SCAN predicts that NiPt3Te4 in Fmmm has a density of states within about 0.2 eV of the Fermi level of 0.151 states/eV per atom.
PET-OMat-S (machine-learned potential) predicts that Ge3S3SeZn in R3m (remark: doubtful: it relaxed to a cell whose proportions differ from the given one's by over 8%) has a lowest optical phonon at the zone centre (negative if imaginary) of 14.58 cm⁻¹.
RPA@r2SCAN predicts that AsHfSbZr in P63mc has an energy relative to the P-6m2 order of -1.116 meV/atom.
PBEsol predicts that Mo2N4NbTi in P-3m1 (remark: doubtful: the average over energy may be far from the value at the Fermi level itself, and can even change the other way) has a density of states within about 0.4 eV of the Fermi level of 0.518 states/eV per atom.
r²SCAN gives La4Li3Rh in Pmm2 a volume of 29.0 Å³ per atom.
HSE06 predicts that AlGaO2Sr6 in P4/mmm (ordered P4/mmm structure with 67% unlike-atom pairs) has a calculated band gap of 0.00 eV.
HSE06@PBE predicts that F6GaH6InN2 in Cm (+2% biaxial strain in (001), no Poisson relaxation) has a calculated band gap of 6.70 eV.
HSE06 gives Ag2LiSbTe4 in I-42m a calculated smallest direct gap of 0.801 eV.
PBEsol gives BaHg4Sb2 in C2/m a density of states within about 0.2 eV of the Fermi level of 0.386 states/eV per atom.
PBEsol gives AuCo2CuPt4 in P4mm (biaxial ε_∥ = +1.5%, (110) plane) a lattice constant a of 2.713 Å, a lattice constant c of 15.19 Å, a density of 17.23 g/cm³, a mean distance to the nearest neighbour of 2.605 Å, a shortest distance from Au to its first shell of neighbours of 2.713 Å and a longest distance from Au to its first shell of neighbours of 2.940 Å.
HSE06 gives NbO6TaV in P42nm (remark: not the ground state) a calculated band gap of 0.86 eV.
r²SCAN predicts that Se5SrY4 in R-3m has a lattice constant a of 4.141 Å, a lattice constant c of 50.57 Å, a density of 5.559 g/cm³, a mean distance to the nearest neighbour of 2.901 Å, a shortest distance from Sr to its first shell of neighbours of 3.062 Å and a longest distance from Sr to its first shell of neighbours of 3.062 Å.
PET-OMat-S (machine-learned potential) predicts that NiRuZr4 in P4/mmm has a bulk modulus of 123 GPa.
PBEsol predicts that O12Ti2W3 in Pbcn has a lowest optical phonon at the zone centre (negative if imaginary) of 45.45 cm⁻¹.
HSE06 predicts that O7Sc2Ti2 in Fd-3m (at p = 16 GPa) has a volume of 10.0 Å³ per atom.
PET-MAD-S 1.6 (machine-learned potential) predicts that Hg2SiTe4 in C2 has a volume of 32.8 Å³ per atom.
MS-PBEl gives BaFeO8S2 in P-3m1 a largest spin moment on one atom of 3.703 μB.
HLE17 gives AlHf2NbO8 in I-4m2 (biaxial ε_∥ = -2.4%, (001) plane) a median energy of the optical transitions of 8.351 eV.
PBEsol predicts that CoSb2U in P4/nmm (remark: not the ground state; without LO-TO splitting) has a highest zone-center phonon of 207 cm⁻¹.
TM gives Ir6NbTa in P-6m2 (biaxial ε_∥ = +4.5%, (0001) plane) a density of states within about 0.2 eV of the Fermi level of 0.444 states/eV per atom, an energy relative to the unstrained cell of 117.8 meV/atom and a mean in-plane stress, positive in tension of 25.49 GPa.
HSE06 gives Al4InP2Sb3 in Imm2 (-0.75% uniaxial strain along [001]) a volume of 26.4 Å³ per atom.
r2SCAN-L predicts that AgAuNiSn in P3m1 (at p = 5 GPa) has a volume of 17.1 Å³ per atom.
HSE06 gives As3GeNb2 in P-4m2 a calculated band gap of 0.00 eV.
PBEsol predicts that Sb2Sr in P21/m has a volume of 30.4 Å³ per atom.